Compound  System  Functional  Remark  Result
α-cristobalite SiO2(101) with 4.9 single silanols per nm²  reaction O-SiMe2(NMe2)* + O3 → O-SiMe2(NMeCH2-OOOH)* (oxidant's insertion; following O-H* + SiMe2(NMe2)2 → O-SiMe2(NMe2)* + HNMe2; the grafted Si is bonded to one O of the surface), 1.63 nm² cell  RPBE//r2SCAN+rVV10  not checked against measurements; the surface has already gained unpaired spins  precursor-state adsorption energy before reaction (negative = bound) -0.09 eV
H-covered Si(110)  reaction SiHCl3(g) + H* → SiHCl2* + HCl(g) (exchange with a surface group; the two bonds swap partners) at a surface Si atom, 1.25 nm² cell  ωB97M-V//r2SCAN+rVV10 with a CCSD(T) cluster correction  not checked against measurements  precursor-state adsorption energy before reaction (negative = bound) -0.32 eV; reaction energy ΔE, separated reactants → separated products 0.75 eV; pre-desorption reaction energy, from separated reactants to adsorbed products 0.52 eV; product desorption energy 0.23 eV
β-Si₃N₄(0001) with mixed NH₂ (6.0 per nm²) and NH (6.0 per nm²) termination  reaction N-SiH(NMe2)2* + H → N-SiH(NMe2)* + HNMe2 (ligand's removal by a hydrogen atom; following N-H* + SiH(NMe2)3 → N-SiH(NMe2)2* + HNMe2; the grafted Si is bonded to one NH of the surface), in-plane supercell area 1.50 nm²  RPBE//r2SCAN+rVV10  not checked against measurements  precursor-state adsorption energy before reaction (negative = bound) 0.06 eV; reaction energy ΔE, separated reactants → separated products -0.75 eV
fluorinated monoclinic HfO2(-111), with 18.3 F per nm²  ligand transfer F* + SiCl3(CH3) → Cl* + SiFCl2(CH3), which hands Cl to a top Hf atom (originally bonded to 5 F and 3 O), 1.31 nm² cell  r2SCAN+rVV10  not checked against measurements; the starting site has a lower form; the surface is metastable, as it has a lower form  adsorption energy of the unreacted molecule (negative = exothermic) -0.49 eV; energy of the adsorbed product state with respect to the separated reactants -0.27 eV; reaction energy with the surface in its lowest-energy configuration found, separated reactants to separated products -0.09 eV
adsorbate-free Si(001)-(2×1)  reaction NH3(g) → NH2* + H* (dissociative adsorption) at the two atoms of one dimer (bare Ge and bare Ge), in-plane supercell area 2.36 nm²  rev-vdW-DF2//r2SCAN+rVV10  not checked against measurements; the adsorbed state is at another site  precursor-state adsorption energy before reaction (negative = bound) -1.43 eV
clean GaAs(110)  reaction SiH4(g) → SiH3* + H* (dissociative adsorption; SiH3 goes to the As atom and H to the Ga atom) at two top atoms that surface each other across a trough (bare Ga and bare As), 1.35 nm² cell  r2SCAN+rVV10  not checked against measurements  precursor-state adsorption energy before reaction (negative = bound) -0.35 eV; energy change on going from the separated reactants to the product -0.28 eV
hydroxylated m-ZrO₂(-111), OH_br density = 4.5 nm⁻² (br = bridging)  reaction O-Hf(NMe2)3* + H2O → O-Hf(NMe2)2(OH)* + HNMe2 (co-reactant's ligand exchange; following O-H* + Hf(NMe2)4 → O-Hf(NMe2)3* + HNMe2; the grafted Hf is bonded to two O of the surface), in-plane supercell area 1.33 nm²  HSE06-D3(BJ)//r2SCAN+rVV10  not checked against measurements  precursor-state adsorption energy before reaction (negative = bound) -1.19 eV; reaction energy ΔE, separated reactants → separated products -0.64 eV; reaction energy ΔE, separated reactants → separated products, at the most favorable site found -0.76 eV; pre-desorption reaction energy, from separated reactants to adsorbed products -0.82 eV; product desorption energy 0.18 eV
(0001) facet of LaF₃  ligand transfer F* + In(CH3)3 → CH3* + InF(CH3)2, which hands CH3 to a top La atom (originally bonded to 9 F), 1.33 nm² slab cell  ωB97M-V//r2SCAN+rVV10  not checked against measurements  adsorption energy of the unreacted molecule (negative = exothermic) -1.07 eV; overall reaction energy, separated reactants to separated products 1.73 eV